r2SCAN on HSE06 geometries run on zirconium silicate (I4₁/amd), complex formed by hydrogen at an interstitial site and a vacancy on the oxygen sublattice, q = -2, S = 1/2, approximately C1 symmetry finished: net spin on all the H atoms = 0.11 electrons, net spin on all the O atoms = 0.21 electrons, net spin on all the Si atoms = 0.07 electrons, net spin on all the Zr atoms = 0.62 electrons